Q: What does PBEsol give for Hf<sub>3</sub>P<sub>4</sub> in No. 166 (on the lattice of Th3P4)?
A: The avg. NN distance r<sub>NN</sub> is 2.751 Å and the mean radius of the first coordination shell around the hafnium site is 2.941 Å.

Q: What does r2SCAN give for IrRhAgGa in No. 216 (on the lattice of IrRhZnGa)?
A: The avg. NN distance r<sub>NN</sub> is 2.597 Å and the average nearest-neighbor distance at the 8-coordinate Ag site is 2.597 Å.

Q: What does r²SCAN+D3(BJ) give for ZrVS<sub>4</sub> in No. 8 (on the lattice of ZrMoS4)?
A: The avg. NN distance r<sub>NN</sub> is 2.420 Å and the average nearest-neighbor distance at the 6-coordinate V site is 2.401 Å.

Task: estimate the r2SCAN result for Ca<sub>2</sub>N<sub>2</sub>S in No. 15 (+1.6% uniaxial strain along [010], other dimensions held).
Answer: avg. NN distance r<sub>NN</sub> 2.001 Å, smallest first-neighbour distance of calcium 2.361 Å and maximum distance from Ca to its first-shell neighbors 2.952 Å

Q: What does r2SCAN give for VNiSi in Imma (on the lattice of NbNiSi)?
A: The avg. NN distance r<sub>NN</sub> is 2.505 Å and the average nearest-neighbor distance at the 16-coordinate V site is 2.843 Å.

Q: What does r2SCAN give for ZrIr<sub>2</sub>Zn in No. 123 (+1.5% biaxial strain in the (110) plane, other dimensions held)?
A: The avg. NN distance r<sub>NN</sub> is 2.773 Å, the smallest first-neighbour distance of zirconium is 2.773 Å and the maximum distance from Zr to its first-shell neighbors is 2.994 Å.

Q: What does HSE06 give for CaPtWO6 in P312 (on the lattice of SrPtWO6)?
A: The avg. NN distance r<sub>NN</sub> is 2.002 Å and the average nearest-neighbor distance at the 6-coordinate Ca site is 2.510 Å.

Task: estimate the r2SCAN result for SrAgPO<sub>4</sub> in No. 82 (on the lattice of CaAgPO4).
Answer: avg. NN distance r<sub>NN</sub> 1.758 Å and average nearest-neighbor distance at the 4-coordinate Sr site 2.360 Å

Q: What does r2SCAN give for Li2S in Pnma (-1.5% biaxial strain in the (100) plane, other dimensions held)?
A: The avg. NN distance r<sub>NN</sub> is 2.399 Å, the smallest first-neighbour distance of sulfur is 2.369 Å and the maximum distance from S to its first-shell neighbors is 2.811 Å.

Q: What does r2SCAN give for WZr4TiN6 in P4mm (on the lattice of HfZr4TiN6)?
A: The avg. NN distance r<sub>NN</sub> is 2.192 Å and the average nearest-neighbor distance at the 6-coordinate W site is 2.244 Å.

Q: What does HSE06 give for Ir<sub>4</sub>P<sub>4</sub>Te<sub>3</sub>S in No. 146 (+3% biaxial strain in the (0001) plane, other dimensions held)?
A: The avg. NN distance r<sub>NN</sub> is 2.409 Å, the smallest first-neighbour distance of iridium is 2.405 Å and the maximum distance from Ir to its first-shell neighbors is 2.641 Å.

Task: estimate the r2SCAN result for BaC<sub>2</sub> in No. 15 (on the lattice of SrC2).
Answer: avg. NN distance r<sub>NN</sub> 1.767 Å and average nearest-neighbor distance at the 10-coordinate Ba site 2.957 Å

Q: What does r2SCAN give for BaCu<sub>4</sub>As<sub>2</sub> in No. 65 (+2.4% biaxial strain in the (100) plane, other dimensions held)?
A: The avg. NN distance r<sub>NN</sub> is 2.578 Å, the smallest first-neighbour distance of barium is 3.511 Å and the maximum distance from Ba to its first-shell neighbors is 3.853 Å.

Task: estimate the r2SCAN result for NiW3B4 in Cm (+1.8% shear strain between [100] and [010]).
Answer: avg. NN distance r<sub>NN</sub> 2.025 Å, smallest first-neighbour distance of tungsten 2.257 Å and maximum distance from W to its first-shell neighbors 2.410 Å

Q: What does r2SCAN give for Mg<sub>2</sub>Cd<sub>3</sub>S<sub>4</sub>Se in No. 44 (on the lattice of Mg2Zn3S4Se)?
A: The avg. NN distance r<sub>NN</sub> is 2.377 Å and the average nearest-neighbor distance at the 4-coordinate Cd site is 2.443 Å.

Q: What does r2SCAN give for NbMo<sub>2</sub>C in No. 63 (on the lattice of NbV2C)?
A: The avg. NN distance r<sub>NN</sub> is 2.236 Å and the average nearest-neighbor distance at the 5-coordinate Mo site is 2.354 Å.

Q: What does r²SCAN+D3(BJ) give for 2H-NbS<sub>2</sub> (+3% uniaxial strain along [11-20], other dimensions held)?
A: The avg. NN distance r<sub>NN</sub> is 2.474 Å, the smallest first-neighbour distance of niobium is 2.474 Å and the maximum distance from Nb to its first-shell neighbors is 2.491 Å.

Q: What does r2SCAN give for ZnGa4P4S in R3m (on the lattice of CdGa4P4S)?
A: The avg. NN distance r<sub>NN</sub> is 2.374 Å and the average nearest-neighbor distance at the 4-coordinate Zn site is 2.412 Å.

Task: estimate the r2SCAN result for Lu3ScSe3O4 in Amm2 (on the lattice of Lu3ScS3O4).
Answer: avg. NN distance r<sub>NN</sub> 2.247 Å and mean radius of the first coordination shell around the selenium site 3.014 Å

Q: What does HSE06 give for BaAl2O4 in P6322 (+3% uniaxial strain along [0001], other dimensions held)?
A: The avg. NN distance r<sub>NN</sub> is 1.928 Å, the smallest first-neighbour distance of oxygen is 1.755 Å and the maximum distance from O to its first-shell neighbors is 1.773 Å.

Task: estimate the rev-vdW-DF2 result for HfPtS<sub>2</sub>Se<sub>2</sub> in No. 8 (on the lattice of TiPtS2Se2).
Answer: avg. NN distance r<sub>NN</sub> 2.463 Å and average nearest-neighbor distance at the 6-coordinate Hf site 2.579 Å

Task: estimate the r2SCAN result for Mg2Y6Ga3Si in I4mm (-2.4% biaxial strain in the (001) plane, other dimensions held).
Answer: avg. NN distance r<sub>NN</sub> 3.049 Å, smallest first-neighbour distance of yttrium 3.002 Å and maximum distance from Y to its first-shell neighbors 3.546 Å

Task: estimate the HSE06 result for GaAlB2P4 in Amm2 (on the lattice of GaAlB2As4).
Answer: avg. NN distance r<sub>NN</sub> 2.213 Å and average nearest-neighbor distance at the 4-coordinate P site 2.276 Å

Q: What does r²SCAN+D3(BJ) give for Ag<sub>3</sub>Ga<sub>3</sub>S<sub>3</sub>Te<sub>2</sub>Se in No. 157 (on the lattice of In3Ga3S3Te2Se)?
A: The avg. NN distance r<sub>NN</sub> is 2.505 Å and the average nearest-neighbor distance at the 4-coordinate Ag site is 2.649 Å.